Task: estimate the rev-vdW-DF2 result for the WHCl5/W(110) adsorption system (remark: a pose with a barely broken bond is lower; some starts fell apart, so it may be short-lived).
Answer: shortest bond from adsorbate W to surface W 2.59 Å, shortest bond from adsorbate Cl to surface W 2.55 Å, shortest bond from adsorbate H to surface W 1.87 Å, longest W-Cl bond length within the adsorbate 2.67 Å and W-H bond length within the adsorbate 1.84 Å